When Mo1 S1 Te1 in #164 (+3% biaxial strain in the (0001) plane, other dimensions held) is calculated with PET-OMAD-S+D3(BJ) (machine-learned potential), the ΔE vs. the undeformed cell is 24.21 meV/atom and the half-trace of the in-plane stress tensor (compression negative) is 6.393 GPa.

We ran BLYP on willemite-II trisilicon tetranitride (+3% biaxial strain in the (111) plane, other dimensions held) and found that its computed minimum direct band gap is 3.706 eV. In the lab, unstrained Si3N4 (c (cubic), Fd-3m) shows a band gap of 4.8 eV.